Simulation summary

Crystal  Space group  System  Theory  Remark  Magnetization M [μB/atom]
trigonal Ag2 Co1 Cu3  P-3m1  (10-10) facet, 9.2 Å thin film  DFT (LDA)  -  0.00
monoclinic Ag1 Ba1 Te3 V1  P2_1/m  -  HISS  -  0.33
monoclinic B4 Co1 Fe3  Cm  -  DFT-r2SCAN  doubtful: it relaxed to a cell whose proportions differ from the given one's by over 8%  0.79
trigonal Ga2 Ge1 Mn2  P-3m1  -  DFT-r2SCAN  -  1.03
CoSb2O3Br2  P-1  sheet, 1 layer  rVV10  not the ground state  0.38
rhombohedral Hg1 Mn1 Te2  R-3m  (11-20) facet, 3.8 Å thin film  DFT-PBEsol  -  1.25
Fe2PdNi  I4/mmm  (100) surface, 7.2 Å film  DFT-r2SCAN  -  1.83
Cr3NAs  I4/mcm  -  DFT-r2SCAN  -  0.72
rhombohedral Cr1 Rb1 Se2  R3m  -  PBEsol+U  -  0.75
Ni7Cu2  P-31m  -  DFT-HSE06  -  0.60
D022 VPt3  I4/mmm  (100) surface, 7.7 Å film  DFT-PBEsol  -  0.16
Pd1 Ta8  -  film, in (100) orientation,, approx. thickness 10 Å, V instead of the outermost Ta  DFT-r2SCAN  -  0.75
monoclinic Co1 Ni1  C2/m  (001) facet, 15.1 Å thin film  vdW-DF-cx  -  1.17
Mn2Au4Pd3  C2/m  -  r2SCAN+rVV10  not the ground state  1.00
monoclinic Hf1 S6 Sn1 V1  Cm  two-dimensional crystal, layer count 2  r2SCAN+rVV10  -  0.11
tetragonal Al2 Sm1 Zn2  I4/mmm  -  DFT-r2SCAN  not the ground state  1.15
Sr4MnRe3Si4  I-42m  -  DFT-r2SCAN  not the ground state  0.44
Cu2Ni4Pd  Cm  -  DFT-r2SCAN  -  0.38
Hf2Co6B  -  (111) film, about 9 Å thick (on the ordered crystal's own axes), with Fe for the outermost Co  DFT-PBEsol  -  0.74
fergusonite GdNbO4  -  (010) facet, 16.5 Å thin film  HISS  -  1.17
hexagonal In1 Ni3  P6_3/mmc  (0001) facet, 6.2 Å thin film  HSE12s  -  0.70
VSe2  P63/mmc  -  HSE06+D3(BJ)  -  0.35
orthorhombic Dy1 In2 Ni1  Cmcm  -  PBEsol+U  -  1.30
Sb1 V1 Zr1  -  film, in (100) orientation,, around 8 Å in thickness, indices relative to the ordered structure's axes, outermost Sb exchanged for As  DFT-r2SCAN  doubtful: the cells may be in different spin or electronic states, so their differences needn't come from the stated change  0.46
cubic Co1 V1  Pm-3m  -  DFT-PBEsol  -  0.91
tetragonal Ni8 Pt1  I4/mmm  (100) facet, 7.5 Å thin film  DFT-r2SCAN  -  0.73
Fe3Sn  -  (10-10) film, about 9 Å thick, with Ga for the outermost Sn  DFT-HSE06  -  2.10
CaCrO3  Pnma  (001) surface, 5.2 Å film  DFT-r2SCAN  not the ground state  0.40
USn3  Pm-3m  (111) surface, 7.9 Å film  DFT-HSE06  not the ground state; doubtful  0.66
tetragonal Co5 Mn1 Zn2  I4/mmm  (100) facet, 6.0 Å thin film  DFT-r2SCAN  -  1.48
monoclinic Ba1 Co1 O8 Te2  C2/m  (100) facet, 8.5 Å thin film  DFT-r2SCAN  -  0.25
hexagonal Al3 Cr1  P6_3/mmc  (0001) facet, 4.5 Å thin film  DFT-r2SCAN  -  0.89